compound & case & functional & remark & length of the H-O bond created by the reaction, measured in the product [angstrom] & length of the N-Si bond created by the reaction, measured in the product [angstrom] \\
\hline
amorphous SiO₂ with a methylated surface, used as a model of SiOCH, having 2.8 Si-CH₃ and 1.4 OH per square nanometer & reaction toluidine → C7H8N* + H* (by N-H scission, opening one of the surface's Si-O bonds; toluidine = p-toluidine), 1.45 nm² periodic slab model & r2SCAN+rVV10 & one patch of a glass that a learned potential made; the slab may have a lower form & 0.99 & 1.74 \\